Calculated properties

r2SCAN run on orthorhombic Sc4As3Se (Cmmm, No. 65) finished: formation energy = -1.72 eV atom⁻¹
r2SCAN run on tetragonal Sr2In (I4/mmm, No. 139) finished: formation energy = -0.39 eV atom⁻¹
LDA run on rhombohedral Ge3In2S6 (R3m, No. 160) (remark: doubtful: it includes the strain energy of another functional's geometry) finished: formation energy = -0.44 eV atom⁻¹
r2SCAN+SOC run on orthorhombic TaWMo (Amm2, No. 38) finished: formation energy = -0.12 eV atom⁻¹
SCAN run on cubic RbVN2 (Fd-3m, No. 227) finished: formation energy = -0.96 eV atom⁻¹
rev-vdW-DF2 run on triclinic SrAgIBr5 (P1, No. 1) (remark: doubtful: it includes the strain energy of another functional's geometry) finished: formation energy = -1.06 eV atom⁻¹
r2SCAN+rVV10 run on tetragonal Lu3RhNi2 (P4/mmm, No. 123) finished: formation energy = -0.63 eV atom⁻¹
PBEsol run on tetragonal Cu3Si (P4/mmm, No. 123) finished: formation energy = 0.02 eV atom⁻¹; vs experimental value: Cu3Si (phase not stated): formation enthalpy -13.6 kJ/mol
LDA run on Tl3TaS4 (I-43m) finished: formation energy = -0.67 eV atom⁻¹
r2SCAN run on orthorhombic Mg2NbN3 (Cmcm, No. 63) finished: formation energy = -1.23 eV atom⁻¹
HSE06 run on HfNi4Al3 (P4/mmm) (remark: doubtful: it includes the strain energy of another functional's geometry) finished: formation energy = -0.62 eV atom⁻¹
LDA run on rhombohedral Cd3PbSeTe3 (R3m, No. 160) finished: formation energy = -0.30 eV atom⁻¹
r2SCAN+rVV10 run on rhombohedral BSe (R-3m, No. 166) finished: formation energy = -0.22 eV atom⁻¹
PBEsol run on tetragonal Na2HgSe2 (I4/mmm, No. 139) finished: formation energy = -0.70 eV atom⁻¹
HSE06 run on GaAl3NAs3 (R3m) (remark: doubtful: it includes the strain energy of another functional's geometry) finished: formation energy = -0.39 eV atom⁻¹
PBEsol run on tetragonal PtAuAgZn (P4mm, No. 99) finished: formation energy = -0.24 eV atom⁻¹
PBEsol run on BaSrHfPtO6 (Cm) finished: formation energy = -2.52 eV atom⁻¹
PBEsol run on ErGeS (P4/nmm) finished: formation energy = -1.36 eV atom⁻¹
rSCAN run on rhombohedral Na2MnSnCl6 (R3, No. 146) (remark: doubtful: it includes the strain energy of another functional's geometry) finished: formation energy = -1.62 eV atom⁻¹
PBEsol run on tetragonal W5GeSi4 (P4/mmm, No. 123) finished: formation energy = 0.10 eV atom⁻¹
HSE06 run on Ta3WN4 (P-6m2) (remark: doubtful: it includes the strain energy of another functional's geometry) finished: formation energy = -0.95 eV atom⁻¹
PBEsol run on orthorhombic Mo2RhIr (Pmmm, No. 47) finished: formation energy = -0.26 eV atom⁻¹
BEEF-vdW run on tetragonal SrRhSi (P4/nmm, No. 129) finished: formation energy = -0.74 eV atom⁻¹
LDA run on HfTa3C4 (Pm-3m) finished: formation energy = -0.83 eV atom⁻¹